Sn2 Y1 Zn1 (P4/nmm, #129)
functional: r2SCAN+SOC
density of electronic states g(E) within roughly 0.2 eV on either side of the Fermi level: 0.369 states/eV per atom

Au8 Ba1 La2 Sr1 (Immm, #71)
functional: vdW-DF
remark: doubtful: it includes the strain energy of another functional's geometry
formation energy: -0.82 eV per atom

15R-SiC (R3m), +1.6% biaxial strain in the (11-20) plane
functional: GGA-PBEsol
softest optical mode frequency at q = 0 (negative if unstable): 159.5 cm^-1

ordered Mg0.5Zn0.5Te (P-4m2, #115), +1.5% equibiaxial strain in (100), other strain components zero
functional: GGA-PBEsol
remark: without LO-TO splitting
highest optical phonon frequency at Γ: 265 cm^-1